[HSE06 + SOC] BaTi₆O₁₃ (space group P1̄), hole-type charge carriers: Seebeck coefficient S at room temperature and doping concentration 1e+18 cm⁻³ = 635 μV/K, Seebeck coefficient S at room temperature and doping concentration 1e+19 cm⁻³ = 438 μV/K, Seebeck coefficient S at room temperature and doping concentration 1e+20 cm⁻³ = 246 μV/K, Seebeck coefficient S at room temperature and doping concentration 1e+21 cm⁻³ = 95 μV/K
[r2SCAN meta-GGA] Na2Cd(SeO4)2·2H2O (space group P21/c): phonon cutoff frequency = 3392 cm^-1, highest longitudinal-optic mode frequency at the Brillouin zone centre = 3392 cm^-1, phonon band centre = 638 cm^-1, Debye temperature ΘD based on the mean phonon frequency ⟨ω⟩ = 1225 K, width of the largest phonon bandgap = 1588 cm^-1, zero-point vibrational energy (ZPVE) = 118.7 meV atom⁻¹